First-principles data

crystal & case & method & highest occupied molecular orbital (HOMO) energy [eV] & LUMO eigenvalue (state may have diffuse character) [eV] & continuum solvation free energy ΔG_solv [kJ/mol] & electric dipole moment with respect to the center of mass [D] \\
\hline
monocation [Al(C2H3O2)(OH)(H2O)4]⁺ in water solution & octahedral, singlet, ligand bound by 1 carboxyl O; ligand, in any protonation state: acetate & ωB97M-V/SMD//B3LYP-D4 with no outer waters & -10.681 & 0.423 & -350.9 & 11.43 \\